{"compound": "amorphous In2O3", "system": "O atom (bonded to 4 In; 2.83 Å from the defect) at an O vacancy holding one H (charge +1; as H on metal; the missing O was bonded to 3 In; nearest metals In at 2.1 Å, In at 2.3 Å, In at 3.1 Å, In at 3.7 Å and In at 3.9 Å)", "method": "LAK on r2SCAN geometries", "remark": "such values missed their lab check; a learned potential made the glass; includes a lasting rearrangement of the glass", "¹⁷O QCC (C_Q) [MHz]": -2.00}
{"compound": "decomposition of adsorbed Rh(CH3)(PF3)2 to adsorbed Rh(PF3)2 and adsorbed CH3 on the Rh(211) surface", "method": "optB88-vdW//rev-vdW-DF2", "remark": "the same calculation in rev-vdW-DF2 missed its lab check", "forward barrier Ea,fwd, referenced to the adsorbed reactant [eV]": 0.05}
{"compound": "a single Co adatom on monolayer 1T-HfS2", "method": "r2SCAN+rVV10", "remark": "may depend on the cell and k-mesh", "dTS(ad–S), shortest, lowest-barrier hop [angstrom]": 2.15, "hTS of the easiest hop (zero at the clean surface's outermost atom) [angstrom]": 0.91, "Bader charge in the transition state (TS) of the easiest hop [e]": 0.63, "magnitude of the Hirshfeld atomic spin population N↑ − N↓ of the adatom at the easiest hop's saddle point [μ_B]": 1.92}
{"compound": "Re atom adsorbed on divacancy-defective free-standing graphene", "method": "RPBE on r2SCAN+rVV10 geometries", "remark": "the same calculation in r2SCAN+rVV10 missed its lab check; a second code binds it more weakly", "adsorption energy at the most stable site, relative to the isolated atom (positive = bound) [eV]": 6.83, "transition-state energy for penetration relative to the free atom [eV]": -5.09}
{"compound": "the reaction RuO(dmpd)* → RuO* + dmpd* on Ru(10-15)", "system": "dmpd: 2,4-dimethylpentadienyl", "method": "RPBE//rev-vdW-DF2", "forward barrier Ea,fwd, referenced to the adsorbed reactant [eV]": 0.28}
{"compound": "CF2 adsorbed on bare InP(110)", "system": "coverage 0.68 per nm², intact", "method": "r2SCAN+rVV10", "remark": "a bond of the surface opens", "shortest bond from adsorbate C to surface In [angstrom]": 2.20, "shortest bond from adsorbate C to surface P [angstrom]": 1.89, "largest change in carbon-fluorine bond length on adsorption [angstrom]": 0.117}
{"compound": "indium(III) arsenide", "system": "Au interstitial", "method": "hybrid DFT (HSE06)", "r_min(Au–As), charge state q = +1 [angstrom]": 2.60}
{"compound": "lone Co ad-atom directly on GaN(10-10), with no layer in between", "method": "rev-vdW-DF2", "remark": "the same calculation in r2SCAN+rVV10 missed its lab check on barriers; assumes that the spin changes freely along the path; functionals disagree on its spin", "ΔE_hop, easy direction [eV]": 0.330, "ΔE_hop, second easiest direction [eV]": 1.381}
{"compound": "a free-standing (010) film of 2 cation layers cut from polar orthorhombic (Pca21) Hf0.5Zr0.5O2", "system": "polar axis c, Hf and Zr in alternate planes, with 2 H2O taken up on each face per 27 Å² cell", "method": "one-shot HSE06 on r2SCAN+rVV10 orbitals and geometries", "remark": "this method missed its lab check; sensitive to the arrangement of H; the k-mesh can miss a band edge", "depth of the bulk valence band maximum below the average of the two surface vacuum levels [eV]": 7.76}
{"compound": "aqueous InCl2(H2O)-PH2 + H3PO4 reaction (In–P cleavage, InP cluster model)", "system": "3 extra explicit H2O, [etchant] = 1 M, incoming ligand coordinates to the metal first", "method": "r2SCAN-D4/SMD//B3LYP-D4", "remark": "this method missed its lab check; includes the metal's uptake of water; the metal may hold too few waters", "Gibbs free energy of the product complex relative to the separated reactants at 25 °C [kJ mol⁻¹]": -8.9}
{"compound": "gas-phase dissociative ionization e⁻ + EtSH → CH3CHSH + H⁺ + 2 e⁻", "system": "parent molecule: ethanethiol", "method": "CCSD(T)//ωB97X-D3(BJ)", "remark": "not checked against measurements", "thermochemical onset at 0 K [eV]": 17.57}
{"compound": "CH2NH* → CH2* + NH* reaction on silicon-terminated IrSi(011) (axes b < a < c)", "method": "RPBE//rev-vdW-DF2", "forward barrier Ea,fwd, referenced to the adsorbed reactant [eV]": 1.69, "energy of the activated complex relative to the reactant in the gas phase [eV]": 0.73}